{"formula": "amorphous indium gallium zinc oxide with an atomic ratio of In:Ga:Zn = 1:3:6", "case": "O atom (neighbours Zn at 1.95 Å (which has 4 O), Zn at 1.96 Å (4 O), Zn at 2.01 Å (4 O), Zn at 2.11 Å (4 O); 2.0 Å from the defect) at an O vacancy (charge +2; the missing O was bonded to 1 Ga and 3 Zn; nearest metals Zn at 2.0 Å, Zn at 2.1 Å, Zn at 2.1 Å, Ga at 2.5 Å and Zn at 3.2 Å)", "xc": "r2SCAN", "remark": "such values missed their lab check; a learned potential made the glass", "NQCC C_Q for ¹⁷O [MHz]": 1.82, "EFG asymmetry parameter η": 0.47}